amorphous HfO2 bearing 6.7 OH groups per square nanometer, Ti atom (bonded to 4 I, and to 2 O of the surface) of intact adsorbed TiI4, at a coverage of 0.84/nm² by PBEsol ΔSCF on r²SCAN+rVV10 geometries (remark: its lab check passed, but had no case like this; one small patch, and a learned potential made the glass; its calibration, in a metal, may not carry over; less sure, as electrons probably drifted into a level that the hole pulls down; less sure for a transition metal in a compound) => Ti 2p3/2 binding energy (referenced to the vacuum level of the adsorbate-free surface, calibrated to one measured line) 461.41 eV
Al(Me-amd)Cl2 adsorbed on Al-terminated RuAl(100), Me-amd: N,N'-dimethylacetamidinate by optB88-vdW//rev-vdW-DF2 (remark: the same calculation in rev-vdW-DF2 missed its lab check on binding energies) => Gibbs adsorption energy within the harmonic approximation at 400 °C and 10 Pa -0.21 eV
reaction Hf(MeCp)(CH3)* → Hf(MeCp)* + CH3* on Hf/N-terminated HfN(100) by rev-vdW-DF2 (remark: this method missed its lab check) => ETS − EIS, with the adsorbed reactant as initial state 1.27 eV
α-Al2O3 in R-3c, complex formed by the hydrogen interstitial and a zirconium atom occupying an aluminum lattice site, charge +1, spin 1/2, about C1 symmetry, nucleus: Al with 6 O at 1.88 to 1.94 Å and 1 H at 1.95 Å, 1.95 Å from the atom with the most spin by DFT-HSE06 (remark: this charge is never the stable one; the isotropic part lacks core polarization) => isotropic hyperfine parameter a for ²⁷Al -14.2 MHz, axial part b of the aluminum-27 hyperfine interaction (A∥ = A_iso + 2b) 0.71 MHz
an extra Sb atom in amorphous SiBCN with 8% H, mean over cells' lowest sites by DFT-r2SCAN (remark: not checked against measurements; the glass is a bond-switching model; the guest binds to a flaw of the glass in some cells; charge or spin leaves the guest in some cells) => transition level (3+/+) above Ev 0.45 eV
dissociative step O2* → 2 O* on the Ru(10-15) slab precovered to 1.2 dmbd nm⁻², 1.69 nm² cell, dmbd: 2,3-dimethylbutadiene by harmonic transition-state theory on rev-vdW-DF2 (remark: this method missed its lab check on clean surfaces' barriers; any barrier to entering the layer is left out) => log10(reaction probability per collision from the gas) at 300 °C, site blocking by the layer ignored 0.0
ordered Hf0.5Zr0.5O2 in Pc, tantalum atom occupying a hafnium lattice site, spin magnetic moments of 1 and 0 μB in charge states -2 and -3, respectively by DFT-r2SCAN (remark: one charge is never the lowest (negative U); a lower electronic state was found; such values missed their lab check) => structural relaxation energy of the q = -2 state from the atomic positions of the q = -3 state 1.03 eV, dimensionless Huang–Rhys coupling constant S for the defect relaxing in charge state -2 from its charge -3 geometry 37, ħΩ (charge -2, -2/-3 configuration coordinate) 22 meV, structural relaxation energy of the q = -3 state from the atomic positions of the q = -2 state 0.92 eV, dimensionless Huang–Rhys coupling constant S for the defect relaxing in charge state -3 from its charge -2 geometry 42, ħΩ (charge -3, -2/-3 configuration coordinate) 16 meV
silanol-terminated SiO2 (α-cristobalite, (101) face) with 4.9 single ≡Si–OH sites per nm², Sb atom (in C4H11N2Sb; bonded to 2 N, and to O of the surface) of the adsorbed product of the step O-Sb(NMe2)2* + H → O-Sb(NMe2)(NMeCH2)* + H2 (earlier: Sb(NMe2)3 binds at O-H and loses NMe2 as HNMe2), at a coverage of 0.61/nm² by HSE06 ΔSCF on r²SCAN+rVV10 geometries (remark: not checked against measurements; the product may have lower forms; less sure, as electrons probably drifted into a level that the hole pulls down) => core-level Sb 3d5/2 binding-energy shift (relative to Sb bonded to 3 N in gaseous Sb(NMe2)3) 0.97 eV
aqueous conversion of [MoOCl2(OH)3]²⁻ (distorted octahedral, doublet) to [MoO2Cl2(OH)]²⁻ (trigonal bipyramidal, doublet), H₂O(l) used to balance the equation by LC-ωPBE-D3(BJ)/SMD//B3LYP-D4 with no outer waters (remark: not checked against measurements) => standard free energy change ΔG° at 25 °C -9.5 kJ/mol
HfSiO4 in I41/amd, Sc on Hf's site, charge +1, spin 1, about C1 symmetry, nucleus: O with 1 Si at 1.60 Å, 1 Hf at 2.19 Å and 1 Sc at 2.29 Å, 2.73 Å from the atom with the most spin by PBEsol on HSE06 geometries (remark: a lower, rearranged state exists) => isotropic hyperfine interaction with the oxygen-17 nucleus -3.96 MHz, anisotropic ¹⁷O hyperfine coupling constant b (A∥ = a + 2b) -4.69 MHz, net spin within the atom's Voronoi cell 0.119 electrons
an extra Sn atom in organosilicate glass (SiCOH) with one methyl group to three Si, charge +1, Fermi level at mid-gap, mean over cells' lowest sites by r²SCAN+rVV10 on r²SCAN geometries (remark: not checked against measurements; the glass is a bond-switching model) => insertion energy relative to bulk Sn 2.34 eV, formation energy with μ_Sn set to the energy of an isolated Sn atom -1.05 eV
the aqueous cleavage of the Si-Si bond of Si(OH)3-SiH2SiH3 (a cluster model of silicon) by water, 3 further explicit waters, in pure water, associative path by r²SCAN-D4/SMD//B3LYP-D4 (remark: this method missed its lab check; the change with temperature is unreliable) => log₁₀(k_TST/s⁻¹) per bond (pure H₂O, 80 °C) -0.5, log₁₀(k_TST/s⁻¹) per bond (pure H₂O, 160 °C) 0.3
the reaction PtF6* → PtF5* + F* on Si-terminated PtSi(011) (axes b < a < c) precovered with 17.7 Pt per nm², 1.58 nm² cell by rev-vdW-DF2 => Pt-F separation at the saddle point for the dissociating bond 2.39 Å, ν_imag of the transition state (magnitude, slab frozen) 172 cm-1, Bader charge on the adsorbate in the transition state (net) -1.43 e, ΔE_ZPE‡ for the forward reaction -0.02 eV
Rh_i in amorphous Zn2SiO4, charge state +2, ground-state site in each structural model, averaged over models by DFT-r2SCAN (remark: a learned potential made the glass) => QTAIM charge of Rh 1.04 e, total spin moment M_tot 1 μB
an extra Mo atom in amorphous ZrSiO4, charge +5, Fermi level at mid-gap, mean over cells' lowest sites by DD-PBE0 on r²SCAN geometries (remark: not checked against measurements; a learned potential made the glass) => formation energy with μ_Mo set to the energy of an isolated Mo atom -4.00 eV
reaction Ni(dmap)2* → Ni(dmap)* + dmap* on Al/Ni-terminated NiAl(110) precovered with 21.9 Ni per nm², 1.64 nm² cell, dmap: 1-dimethylamino-2-propoxide by optB88-vdW//rev-vdW-DF2 (remark: the same calculation in rev-vdW-DF2 missed its lab check on clean surfaces' barriers; the program warned about an electronic state; DFT didn't follow the whole path) => ETS − EIS, with the adsorbed reactant as initial state 0.31 eV, TS energy vs. gas-phase reactant -2.72 eV
amorphous multicomponent oxide with In, Ga and Zn cations in a mole ratio of 5:1:3, Ga atom (bonded to 5 O; to 4 O without the defect; 3.44 Å from the defect) at an O vacancy (charge +2; the missing O was bonded to 2 In and 2 Zn; nearest metals Zn at 1.8 Å, Zn at 2.0 Å, In at 2.4 Å, In at 2.4 Å and Ga at 3.1 Å) by HSE06 on r²SCAN geometries (remark: such values missed their lab check; a learned potential made the glass; includes a lasting rearrangement of the glass) => gallium-71 quadrupolar coupling C_Q 13.1 MHz
amorphous multicomponent oxide with In, Ga and Zn cations in a mole ratio of 1:1:2, O atom (bonded to 1 In and 3 Zn; 3.50 Å from the defect) at an O vacancy holding two H (charge 0; as two H on metals; the missing O was bonded to 2 In and 2 Zn; nearest metals Zn at 1.8 Å, In at 2.2 Å, In at 2.4 Å, Zn at 2.6 Å and Ga at 3.3 Å) by DFT-r2SCAN (remark: not checked against measurements; a learned potential made the glass; with the core hole its sign may differ) => initial-state ΔBE(O 1s) vs. the O mean in the defect-free film 0.60 eV, change in the atom's initial-state O 1s binding energy on introducing the defect 0.07 eV
Ge(110), with one H on each top Ge atom, etch step (*Ge)Ge(OH)3 + H2O(g) + NH3(g) → *GeH + Ge(OH)4(g) + NH3(g) (H2O breaking the last Ge-Ge back bond, with NH3 as the proton's relay; once the site has reacted with 2 H2O), 1.36 nm² cell by HSE06-D3(BJ)//r²SCAN+rVV10 with a ωB97M-V cluster correction (remark: not checked against measurements; may include the relief of strain in an etched pit) => overall reaction energy (isolated reactants to isolated products) -0.81 eV, relative energy of the adsorbed product state (separated reactants = 0) -1.41 eV, energy required to desorb both gaseous products 0.60 eV
clean (111) surface of Cu2O, F atom (bonded to Cu of the surface) of reacted HF (split into F (on Cu) and H (on O)), at a coverage of 0.81/nm² by r²SCAN+rVV10 (remark: another termination may be more stable; the surface is metastable, as it has a lower form; includes a rearrangement of the slab; other products may be lower) => F–Cu bond length to the surface 1.79 Å, height above the topmost non-hydrogen atom of the adsorbate-free surface 0.9 Å
TiSi in Pnma, gallium diffusion via vacancies, Si-site substitution plus Si vacancy, b < c < a cell convention by optB86b-vdW on r²SCAN geometries (remark: not checked against measurements) => solute–vacancy binding energy (positive = attractive) -0.02 eV
[Ca(C2H5O7P2)(H2O)6]⁻ in aqueous solution, distorted capped trigonal prismatic, singlet, ligand bound by 1 phosphoryl O, protonated at alcohol O and phosphoryl O; ligand, in any protonation state: 1-hydroxyethane-1,1-diphosphonate by B3LYP-D4/C-PCM with no outer waters => Ca–O(phosphoryl) bond length 2.274 Å, shortest Ca–OH2 bond length 2.439 Å, longest Ca–O(aqua) distance 2.474 Å
the reaction Rh(Me-amd)(CO)2* → Rh(Me-amd)(CO)* + CO* on Rh(111) precovered with 5.1 C2H5 per nm², 1.57 nm² cell, Me-amd: N,N'-dimethylacetamidinate by harmonic transition-state theory on optB88-vdW//rev-vdW-DF2 (remark: the same calculation in rev-vdW-DF2 missed its lab check on clean surfaces' barriers; any barrier to entering the layer is left out; may be too fast, as any rise to the separated fragments isn't counted) => log10(reaction probability per collision from the gas) at 300 °C, site blocking by the layer ignored 0.0
amorphous In-Ga oxide (In:Ga = 1:2), O atom (bonded to 1 In and 2 Ga; 3.28 Å from the defect) at an O vacancy holding one H (charge +1; as H on metal; the missing O was bonded to 3 Ga; nearest metals Ga at 1.9 Å, Ga at 2.3 Å, Ga at 2.7 Å, Ga at 2.9 Å and Ga at 2.9 Å) by DFT-r2SCAN (remark: not checked against measurements; a learned potential made the glass; without the cell's charged background, about 0.2 eV higher per unit of positive charge; with the core hole its sign may differ) => initial-state ΔBE(O 1s) vs. the O mean in the defect-free film -0.84 eV, change in the atom's initial-state O 1s binding energy on introducing the defect -0.01 eV